First-principles data

gas-phase reaction Hf(tBu)Cl3 → HfHCl3 + Me2C=CH2 by PBE0-D3(BJ) (remark: not checked against measurements) → enthalpy of activation at 298 K (one step) 127.7 kJ/mol, activation entropy ΔS‡ at T = 298 K and p = 1 bar for a single step -3 J/(mol K)
gas-phase reaction WF6 + SiCl(OSiH3)3 → WClF5 + SiF(OSiH3)3, second reactant: a molecular model of a chloride; surface modeled: silica by PW6B95-D3(BJ)//ωB97X-D3(BJ) (remark: not checked against measurements) → activation enthalpy at 298 K relative to the separated reactants on the singlet surface 109.3 kJ/mol
the gas-phase reaction ZrCl3(NiPr2) → ZrHCl3 + iPrN=CMe2 by r2SCAN-D4//PBE0-D3(BJ) (remark: not checked against measurements; the saddle lies below the separated products) → enthalpy of activation at 298 K (one step) 162.8 kJ/mol
the gas-phase reaction RhHI2 → RhI + HI by ωB97M-V//PBE0-D3(BJ) (remark: not checked against measurements; the saddle lies below the separated products; unsure, as CCSD(T) disagrees; a ground state's spin is unsure; spin-contaminated; the program warned about an electronic state; the products need a change of spin) → enthalpy of activation at 298 K (one step) 103.0 kJ/mol, ΔG‡ (298 K, 1 bar), one step 98 kJ/mol, ΔG‡ (500 K, 1 bar), one step 95 kJ/mol, ΔG‡ (700 K, 1 bar), one step 92 kJ/mol
gas-phase protolysis Ru(C2H5)Cp(CO)2 + CH3OH → Ru(CH3O)Cp(CO)2 + C2H6 by r2SCAN-D4//ωB97X-D3(BJ) (remark: the same calculation in ωB97M-V missed its lab check on activation energies) → activation enthalpy at 298 K relative to the separated reactants on the singlet surface 175.0 kJ/mol
gas-phase silylation SiH(N(CH3)2)3 + SiH4 → CH3N(CH3)Si(N(CH3)2)(SiH3)N(CH3)CH3 + H2 by r2SCAN-D4//ωB97X-D3(BJ) (remark: not checked against measurements) → activation enthalpy at 298 K relative to the separated reactants on the singlet surface 251.7 kJ/mol
gas-phase reaction Ti(NiPr2)4 → TiH(NiPr2)3 + iPrN=CMe2 by r2SCAN-D4//PBE0-D3(BJ) (remark: not checked against measurements) → enthalpy of activation at 298 K (one step) 186.3 kJ/mol
gas-phase ligand exchange SiH2Cl2 + SiH2Cl2 → SiHCl3 + SiH3Cl by PBE0-D3(BJ)//ωB97X-D3(BJ) (remark: not checked against measurements) → activation enthalpy at 298 K relative to the separated reactants on the singlet surface 153.9 kJ/mol